1. a-InGaZnO4 at a low density of 5.53 g/cm³, Ga atom (bonded to 4 O at 1.83 to 1.86 Å) (the lower in coupling of 2 such), pristine, quenched model 4: r2SCAN (remark: such values missed their lab check; a learned potential made the glass) ⁷¹Ga quadrupole coupling C_Q (eQV_zz/h) -12.1 MHz, electric field gradient asymmetry parameter 0.54
2. amorphous indium gallium zinc oxide with an atomic ratio of In:Ga:Zn = 2:2:1, Ga atom (bonded to 5 O at 1.88 to 2.05 Å), pristine, quenched model 1: HSE06 on r²SCAN geometries (remark: such values missed their lab check; a learned potential made the glass; the sign means little, as η is near 1) ⁷¹Ga quadrupole coupling C_Q (eQV_zz/h) -26.0 MHz
3. amorphous In-Ga oxide (In:Ga = 1:2), Ga atom (bonded to 5 O; 3.70 Å from the defect) at an O vacancy (charge 0; the missing O was bonded to 2 In and 2 Ga; nearest metals Ga at 1.5 Å, In at 1.9 Å, In at 2.3 Å, Ga at 2.5 Å and Ga at 3.4 Å): LAK on r²SCAN geometries (remark: such values missed their lab check; a learned potential made the glass; the sign means little, as η is near 1) ⁷¹Ga quadrupole coupling C_Q (eQV_zz/h) 9.4 MHz
4. amorphous In-Ga oxide (In:Ga = 1:1), Ga atom (bonded to 5 O; 3.78 Å from the defect) at an O vacancy (charge 0; the missing O was bonded to 1 In and 2 Ga; nearest metals Ga at 1.5 Å, Ga at 1.6 Å, In at 2.3 Å, In at 3.5 Å and Ga at 3.6 Å): r2SCAN (remark: such values missed their lab check; a learned potential made the glass; includes a lasting rearrangement of the glass) ⁷¹Ga quadrupole coupling C_Q (eQV_zz/h) 13.2 MHz, electric field gradient asymmetry parameter 0.79
5. amorphous In-Ga-Zn oxide (In:Ga:Zn = 2:1:2), Ga atom (bonded to 4 O at 1.83 to 1.88 Å), defect-free, quenched sample 2: HSE06 on r²SCAN geometries (remark: such values missed their lab check; a learned potential made the glass) ⁷¹Ga quadrupole coupling C_Q (eQV_zz/h) 22.7 MHz
6. amorphous indium gallium zinc oxide with an atomic ratio of In:Ga:Zn = 2:1:1, Ga atom (bonded to 4 O; 3.01 Å from the defect) at an O vacancy holding two H (charge +2; as one H on metal and a hydroxyl; the missing O was bonded to 1 In, 1 Ga and 2 Zn; nearest metals In at 1.8 Å, Zn at 2.0 Å, Zn at 2.2 Å, Ga at 2.4 Å and Zn at 3.6 Å): r2SCAN (remark: such values missed their lab check; a learned potential made the glass; the sign means little, as η is near 1) ⁷¹Ga quadrupole coupling C_Q (eQV_zz/h) -8.9 MHz, electric field gradient asymmetry parameter 0.95
7. amorphous indium gallium zinc oxide with an atomic ratio of In:Ga:Zn = 1:3:6, Ga atom (bonded to 4 O; 3.59 Å from the defect) at an O vacancy holding one H (charge +1; as H on metal; the missing O was bonded to 1 Ga and 3 Zn; nearest metals Ga at 1.7 Å, Zn at 2.1 Å, Zn at 2.4 Å, Zn at 2.8 Å and Zn at 3.3 Å): LAK on r²SCAN geometries (remark: such values missed their lab check; a learned potential made the glass) ⁷¹Ga quadrupole coupling C_Q (eQV_zz/h) -14.4 MHz
8. amorphous indium gallium zinc oxide with an atomic ratio of In:Ga:Zn = 3:1:1, Ga atom (neighbours O at 1.86, 1.90, 1.97 and 2.03 Å; H at 1.67 Å; nearest metal Zn at 2.94 Å; 1.67 Å from the defect) at an O vacancy holding two H (charge +2; as one H on metal and a hydroxyl; the missing O was bonded to 3 In and 1 Ga; nearest metals Ga at 1.7 Å, In at 2.3 Å, In at 2.6 Å, In at 2.9 Å and In at 3.3 Å): r2SCAN (remark: such values missed their lab check; a learned potential made the glass) ⁷¹Ga quadrupole coupling C_Q (eQV_zz/h) -7.9 MHz, electric field gradient asymmetry parameter 0.19
9. amorphous indium gallium zinc oxide with an atomic ratio of In:Ga:Zn = 2:3:1, Ga atom (bonded to 5 O; 3.81 Å from the defect) at interstitial H (charge -1; as a hydroxyl; nearest metals Ga at 2.3 Å, Ga at 2.4 Å, Ga at 2.5 Å, In at 2.5 Å and In at 2.8 Å): HSE06 on r²SCAN geometries (remark: such values missed their lab check; a learned potential made the glass; it may ionize in a larger cell; metals trap two of the electrons, and in HSE06 such forms are almost never as stable as charge +1) ⁷¹Ga quadrupole coupling C_Q (eQV_zz/h) 15.8 MHz
10. amorphous Ga-Zn oxide (Ga:Zn = 5:1), Ga atom (bonded to 4 O; 3.66 Å from the defect) at an O vacancy (charge 0; the missing O was bonded to 2 Ga and 1 Zn; nearest metals Ga at 1.6 Å, Ga at 1.8 Å, Zn at 2.5 Å, Ga at 3.0 Å and Ga at 3.3 Å): HSE06 on r²SCAN geometries (remark: such values missed their lab check; a learned potential made the glass) ⁷¹Ga quadrupole coupling C_Q (eQV_zz/h) 12.2 MHz
11. amorphous In-Ga-Zn oxide (In:Ga:Zn = 1:4:1), Ga atom (bonded to 5 O; to 4 O without the defect; 3.86 Å from the defect) at interstitial H (charge +1; as a hydroxyl; nearest metals Ga at 2.3 Å, Zn at 2.5 Å, Ga at 2.5 Å, Ga at 2.5 Å and Zn at 2.8 Å): r2SCAN (remark: such values missed their lab check; a learned potential made the glass) ⁷¹Ga quadrupole coupling C_Q (eQV_zz/h) 10.5 MHz, electric field gradient asymmetry parameter 0.63
12. amorphous indium gallium zinc oxide with an atomic ratio of In:Ga:Zn = 3:2:1, Ga atom (bonded to 4 O; 2.73 Å from the defect) at an O vacancy holding one H (charge +1; as H on metal; the missing O was bonded to 3 In and 1 Ga; nearest metals In at 1.9 Å, In at 2.2 Å, In at 2.6 Å, Ga at 2.7 Å and In at 3.8 Å): LAK on r²SCAN geometries (remark: such values missed their lab check; a learned potential made the glass; the sign means little, as η is near 1) ⁷¹Ga quadrupole coupling C_Q (eQV_zz/h) -25.1 MHz
13. amorphous In-Ga-Zn oxide (In:Ga:Zn = 5:1:6), Ga atom (bonded to 4 O; 3.98 Å from the defect) at an O vacancy holding two H (charge +2; as one H on metal and a hydroxyl; the missing O was bonded to 2 In and 1 Ga; nearest metals Ga at 1.7 Å, In at 2.1 Å, Zn at 3.2 Å, In at 3.3 Å and Zn at 3.4 Å): r2SCAN (remark: such values missed their lab check; a learned potential made the glass) ⁷¹Ga quadrupole coupling C_Q (eQV_zz/h) -12.7 MHz, electric field gradient asymmetry parameter 0.70
14. amorphous GaZnO_x (Ga/Zn = 1/1), Ga atom (with a share of the trapped electrons; neighbours O at 1.88, 1.90 and 1.98 Å; nearest metal Zn at 2.33 Å; 4.4 Å from the defect) at interstitial H (charge -1; as a hydroxyl; nearest metals Zn at 2.3 Å, Ga at 2.3 Å, Ga at 2.5 Å, Ga at 3.2 Å and Zn at 3.3 Å): HSE06 on r²SCAN geometries (remark: such values missed their lab check; a learned potential made the glass; it may ionize in a larger cell; metals trap two of the electrons, and in HSE06 such forms are almost never as stable as charge +1; includes a lasting rearrangement of the glass) ⁷¹Ga quadrupole coupling C_Q (eQV_zz/h) -22.8 MHz, electric field gradient asymmetry parameter 0.18
15. amorphous indium gallium zinc oxide with an atomic ratio of In:Ga:Zn = 1:1:4, Ga atom (bonded to 5 O; to 4 O without the defect; 2.97 Å from the defect) at an O vacancy holding two H (charge 0; as two H on metals; the missing O was bonded to 2 Ga and 1 Zn; nearest metals Zn at 1.9 Å, Ga at 1.9 Å, Ga at 2.1 Å, Ga at 3.0 Å and Ga at 3.1 Å): LAK on r²SCAN geometries (remark: such values missed their lab check; a learned potential made the glass; includes a lasting rearrangement of the glass; the sign means little, as η is near 1) ⁷¹Ga quadrupole coupling C_Q (eQV_zz/h) 10.0 MHz
16. amorphous In-Ga-Zn oxide (In:Ga:Zn = 1:2:1), Ga atom (bonded to 4 O; 2.83 Å from the defect) at an O vacancy holding one H (charge +1; as H on metal; the missing O was bonded to 1 In, 1 Ga and 1 Zn; nearest metals Ga at 1.8 Å, In at 2.1 Å, Zn at 2.5 Å, Ga at 2.8 Å and Zn at 3.4 Å): LAK on r²SCAN geometries (remark: such values missed their lab check; a learned potential made the glass) ⁷¹Ga quadrupole coupling C_Q (eQV_zz/h) 20.6 MHz
17. amorphous GaZnO_x (Ga/Zn = 2/1), Ga atom (bonded to 4 O; 3.23 Å from the defect) at an O vacancy holding two H (charge +2; as one H on metal and a hydroxyl; the missing O was bonded to 3 Ga; nearest metals Ga at 1.6 Å, Ga at 2.0 Å, Ga at 2.3 Å, Zn at 3.1 Å and Ga at 3.2 Å): LAK on r²SCAN geometries (remark: such values missed their lab check; a learned potential made the glass) ⁷¹Ga quadrupole coupling C_Q (eQV_zz/h) 16.2 MHz
18. amorphous Ga2O3, Ga atom (bonded to 4 O; 3.48 Å from the defect) at interstitial H (charge -1; as H on metal; nearest metals Ga at 1.6 Å, Ga at 1.7 Å, Ga at 2.5 Å, Ga at 2.6 Å and Ga at 3.2 Å): HSE06 on r²SCAN geometries (remark: such values missed their lab check; a learned potential made the glass; usually not the lowest form at this charge; the sign means little, as η is near 1) ⁷¹Ga quadrupole coupling C_Q (eQV_zz/h) -10.4 MHz
19. amorphous InGaO_x (In/Ga = 1/5), Ga atom (neighbours O at 1.86, 1.89, 1.98 and 2.03 Å; H at 1.69 Å; nearest metal Ga at 2.96 Å; 1.69 Å from the defect) at an O vacancy holding one H (charge +1; as H on metal; the missing O was bonded to 1 In and 3 Ga; nearest metals Ga at 2.0 Å, In at 2.3 Å, Ga at 2.4 Å, Ga at 2.9 Å and In at 3.6 Å): HSE06 on r²SCAN geometries (remark: such values missed their lab check; a learned potential made the glass) ⁷¹Ga quadrupole coupling C_Q (eQV_zz/h) -10.1 MHz, electric field gradient asymmetry parameter 0.47
20. amorphous In-Ga-Zn oxide (In:Ga:Zn = 4:1:1), Ga atom (bonded to 4 O; 2.53 Å from the defect) at an O vacancy holding two H (charge +2; as one H on metal and a hydroxyl; the missing O was bonded to 3 In and 1 Ga; nearest metals In at 2.2 Å, In at 2.2 Å, In at 2.3 Å, Ga at 2.4 Å and In at 3.1 Å): LAK on r²SCAN geometries (remark: such values missed their lab check; a learned potential made the glass) ⁷¹Ga quadrupole coupling C_Q (eQV_zz/h) 18.3 MHz
21. amorphous indium gallium zinc oxide with an atomic ratio of In:Ga:Zn = 1:3:2, Ga atom (bonded to 4 O at 1.80 to 1.85 Å), pristine, quenched model 7: r2SCAN (remark: such values missed their lab check; a learned potential made the glass) ⁷¹Ga quadrupole coupling C_Q (eQV_zz/h) -9.0 MHz, electric field gradient asymmetry parameter 0.66
22. amorphous indium gallium zinc oxide with an atomic ratio of In:Ga:Zn = 4:2:3, Ga atom (bonded to 4 O at 1.81 to 1.89 Å), pristine, quenched model 4: r²SCAN with semicore states (remark: such values missed their lab check; a learned potential made the glass) ⁷¹Ga quadrupole coupling C_Q (eQV_zz/h) -21.0 MHz
23. amorphous InGaO_x (In/Ga = 3/1), Ga atom (with a share of the trapped electrons; neighbours O at 1.91, 1.94 and 2.02 Å; nearest metal In at 2.91 Å; 1.58 Å from the defect) at an O vacancy (charge 0; the missing O was bonded to 2 In and 1 Ga; nearest metals Ga at 1.6 Å, In at 2.2 Å, In at 2.6 Å, Ga at 3.0 Å and In at 3.6 Å): LAK on r²SCAN geometries (remark: such values missed their lab check; a learned potential made the glass) ⁷¹Ga quadrupole coupling C_Q (eQV_zz/h) -21.2 MHz, electric field gradient asymmetry parameter 0.76
24. amorphous indium gallium zinc oxide with an atomic ratio of In:Ga:Zn = 1:1:2, Ga atom (bonded to 4 O at 1.80 to 1.89 Å), pristine, quenched model 5: HSE06 on r²SCAN geometries (remark: such values missed their lab check; a learned potential made the glass; the sign means little, as η is near 1) ⁷¹Ga quadrupole coupling C_Q (eQV_zz/h) -15.5 MHz